Computed values

Within r2SCAN+rVV10, Cs2Ag2UTe4 (C2/m) is found to have an energy above hull of 8 meV/atom, a cohesive energy of 3.59 eV/atom, a density of 6.52 g/cm³ and a formation energy with spin-orbit coupling of -0.923 eV/atom.